Calculated properties

compound, space group, system, functional, remark, ¹³⁹La Fermi contact hyperfine coupling [MHz], axial component T of the ¹³⁹La A-tensor (A∥ = a_iso + 2T) [MHz]
monoclinic HfO2, P21/c, "F on O's site next to La on Hf's site, charge +1, spin 1/2, on the O site with 3 Hf at a mean 2.08 Å, about C1 symmetry, nucleus: La with 6 O at 2.28 to 2.43 Å and 1 F at 2.32 Å, part of the defect, 2.35 Å from the atom with the most spin", DD-PBE0 on HSE06 geometries, the isotropic part lacks core polarization, 120, 41.0